Simulation summary

| crystal | symmetry | case | functional | remark | E_f − E_f,min for Zn sites, Co-rich limit bounded by zero native defect formation energy [eV] | E_f − E_f,min for Zn sites, Si-rich limit bounded by zero native defect formation energy [eV] | formation energy relative to the most stable Zn site, at the midpoint of the chemical potential range [eV] |
|---|---|---|---|---|---|---|---|
| cobalt disilicide | Fm-3m, no. 225 | one excess Zn atom, on a Co site, having kicked out the Co atom | PBEsol | not checked against measurements | 0.37 | 0.96 | 0.53 |